First-principles data

Task: estimate the r2SCAN-L result for a neutral copper vacancy defect (site 2 of 2) in Cu₂NiSi (I4̄m2) (32-atom supercell, referenced to the pure elements) (remark: doubtful: it includes the strain energy of another functional's geometry).
Answer: formation energy 0.32 eV

Q: What does r2SCAN give for a neutral Ni vacancy (next to 8 Ni and 4 Pd) in Pd4Ni5 (I4/mmm) (27-atom cell, Ni-rich) (remark: doubtful: it includes the strain energy of another functional's geometry)?
A: The formation energy is 0.89 eV.

Task: estimate the r2SCAN result for a neutral zinc vacancy defect (next to 4 Rh, 3 Si and 4 Zn) in Zn₃Rh₂MgSi₂ (P3m1) (32-atom supercell, referenced to the pure elements).
Answer: formation energy 1.44 eV

Task: estimate the PBEsol result for a neutral zirconium vacancy defect in ZrLa₃O (Pm3̄m) (40-atom supercell, referenced to the pure elements).
Answer: formation energy 0.55 eV

Task: estimate the PET-OMat-S (machine-learned potential) result for a neutral niobium vacancy defect (site 1 of 3) in W₃Nb₅ (P4/mmm) (32-atom supercell, Nb-rich conditions).
Answer: formation energy 4.82 eV

Q: What does MS-PBEl give for a neutral gallium vacancy defect (next to 1 As and 3 P) in GaIn₂P₂As (Pm) (24-atom supercell, referenced to the pure elements) (remark: doubtful: it includes the strain energy of another functional's geometry)?
A: The formation energy is 3.96 eV.

Task: estimate the r2SCAN+D3(BJ) result for a neutral niobium vacancy defect (site 4 of 4) in VNb₄C₂N₃ (P3m1) (40-atom supercell, referenced to the pure elements).
Answer: formation energy 4.15 eV

Task: estimate the N12 result for a neutral lutetium antisite on the barium site (site 2 of 2) in InLuBa₂Se₅ (P2₁) (36-atom supercell, referenced to the pure elements) (remark: doubtful: it includes the strain energy of another functional's geometry).
Answer: formation energy 2.00 eV

Q: What does LDA give for a neutral strontium vacancy defect (11-fold site) in Bi₂ZnSr₆ (P31m) (27-atom supercell, referenced to the pure elements) (remark: doubtful: it includes the strain energy of another functional's geometry)?
A: The formation energy is 1.02 eV.

Q: What does SevenNet-0 (machine-learned potential) give for a neutral La interstitial in La2Ir (P-3m1) (27-atom cell, La-rich)?
A: The formation energy is 0.25 eV.

Task: estimate the LDA result for a neutral iridium vacancy defect in Ni₃IrY₂ (R3̄m) (24-atom supercell, referenced to the pure elements) (remark: doubtful: it includes the strain energy of another functional's geometry).
Answer: formation energy 3.23 eV

Q: What does LDA give for a neutral S-on-Se antisite in Hf3S4Se2 (P31m) (27-atom cell, from the pure elements) (remark: doubtful: it includes the strain energy of another functional's geometry)?
A: The formation energy is -0.50 eV.